| Crystal | Case | Functional | Remark | log10 of the uptake rate ratio of W(110) to Si3N4 at 150 °C | log10 of the uptake rate ratio of W(110) to Si3N4 at 250 °C | log10 of the uptake rate ratio of W(110) to Si3N4 at 350 °C |
|---|---|---|---|---|---|---|
| bare W(110) vs. amorphous Si3N4, NH2 and NH densities 4.3 and 4.3 nm⁻² | initial uptake of tetrakis(dimethylamido)molybdenum after the inhibitor (dimethylamino)trimethylsilane (100 Pa; a full layer wherever it stays), precursor supplied at 10 Pa | transition-state theory on optB88-vdW//r²SCAN+rVV10 (no better than guessing on published processes) | r2SCAN+rVV10 missed its lab check on sticking probabilities; first steps on ideal surfaces, not a film's selectivity; one patch of a glass that a learned potential made; the reference surface relaxed to a lower form; the slab has a lower form; this approach missed its lab check on selectivity; uptake on W(110) may be too high | -16.0 | -13.6 | -12.0 |